Simulation summary

Formula  Symmetry  Case  Method  Remark  Core-level Cu 2p binding-energy shift (relative to interstitial Cu at charge +1) [eV]
α-quartz silicon dioxide  P3<sub>2</sub>21, No. 154  Hf–Cu complex (Hf<sub>Si</sub>–Cu<sub>i</sub>), charge +1, atom: Cu with 4 O at 2.05 to 2.14 Å, part of the defect  HSE06 ΔSCF on r2SCAN geometries  such values missed their lab check, which had only other elements  -0.32